1. BaSrTiSnO6 (F-43m): PBE (remark: doubtful: it includes the strain energy of another functional's geometry) enthalpy of mixing ΔH_mix from the Fm-3m end members Ba2TiSnO6 and Sr2TiSnO6 4.558 meV per atom